Calculated properties

Zn5S3SeTe (Imm2) by SCAN -> electron effective mass m* 0.15 m_e
titanium nickel aluminum antimonide (Ti2Ni2AlSb) (R3m), (0001) biaxial strain, ε = +1.6% by PBEsol -> electron effective mass m* 0.84 m_e
B1 BaS by PBEsol -> electron effective mass m* 0.44 m_e
Al3B5N8 (Amm2), under 4 GPa pressure by rev-vdW-DF2 -> electron effective mass m* 0.57 m_e
tantalum oxide (Ta2O5) (Pmm2) by PBEsol -> electron effective mass m* 0.55 m_e
barium calcium zinc sulfide (BaCa7Zn4S12) (Pm) by PBEsol -> electron effective mass m* 0.52 m_e
Si3Ge3N8 (Pm), under biaxial strain of +1% in the (001) plane, other dimensions fixed by PBE -> electron effective mass m* 0.36 m_e
tungsten molybdenum oxide (WMoO6) (P4/n) by TPSS (remark: doubtful) -> electron effective mass m* 0.24 m_e
scandium gallium aluminum antimonide (ScGaAl2Sb4) (Cm) by PBE (remark: doubtful) -> electron effective mass m* 0.09 m_e
Ge2SeTe, ultrathin sheet by GLLB-SC -> electron effective mass m* 0.55 m_e
indium manganese chloride (InMnCl3) (R3m) by PBE (remark: not the ground state; doubtful) -> electron effective mass m* 1.39 m_e
lead hafnium tin oxide (Pb3Hf2SnO9) (Cm) by SCAN (remark: doubtful) -> electron effective mass m* 0.36 m_e
Ge2Sc2Te5 (P-3m1), uniaxial [1-100] strain of +1% by rVV10 (remark: doubtful) -> electron effective mass m* 0.49 m_e
BaSrTi2O6 (I4mm), -1.2% biaxial strain in the (001) plane by GLLB-SC -> electron effective mass m* 0.79 m_e
lanthanum lutetium aluminum oxide (LaLuAl2O6) (R32) by WC -> electron effective mass m* 1.64 m_e
yttrium scandium indium nitride (YSc2InN4) (Cm), uniaxial [100] strain of +0.5% by PBEsol (remark: doubtful) -> electron effective mass m* 0.41 m_e